DFT results

| Compound | Space group | Theory | Result |
|---|---|---|---|
| WMo6Cr | P4/mmm | r2SCAN | net moment 0.05 μB/atom |
| Ba2SrUO6 | P21/c | r2SCAN+SOC | r2SCAN gap with the coupling 2.18 eV |
| Hf5Fe4Ir | P4/mmm | r2SCAN | mean Bader charge (Hf) 1.36 e; mean Bader charge (Fe) -1.27 e; mean Bader charge (Ir) -1.75 e |
| Mg3Ni2Al | Fd-3m | r2SCAN | mean Bader basin volume (Mg) 7.4 Å³; mean Bader basin volume (Ni) 30.4 Å³; mean Bader basin volume (Al) 10.3 Å³ |